tungsten trioxide (space group No. 113), shear strain of +4.5% between the [110] and [001] directions
functional: DFT-r2SCAN
average nearest-neighbour interatomic distance: 1.798 Å
shortest O nearest-neighbour distance: 1.774 Å
maximum first-shell bond length around oxygen: 2.017 Å